Simulation summary

Compound; Space group; Case; Theory; Bulk resistivity at room temperature [μΩ·cm]; experiment
CaCu5-type Pt5Sr; -; -; r2SCAN meta-GGA; 17; -
Ga2LaNiRh; I-4m2; -; GGA-PBEsol; 34; -
Ag5Hf; P4/mmm; -; r2SCAN meta-GGA; 20; -
Al3Ca3Ga2Zn; P-62m; -; r2SCAN meta-GGA; 39; -
Ga2MgNb; P4/mmm; -; GGA-PBEsol; 24; -
Cu4InMg; F-43m; -; GGA-PBEsol; 9; -
CaPt2Zn3; P6/mmm; -; GGA-PBEsol; 9; -
CaS2Sc; P63/mmc; in the CaYS2 lattice; GGA-PBEsol; 41; -
AlPt6Sc; P4/mmm; -; r2SCAN meta-GGA; 22; -
V3Ge; P4/mmm; -; GGA-PBEsol; 58; V3Ge (β-W type, Pm-3n): resistivity = 89 μΩ cm (298 K)
MoNiRuW; Pmm2; -; GGA-PBEsol; 30; -
Sc2Y; R-3m; -; GGA-PBEsol; 61; -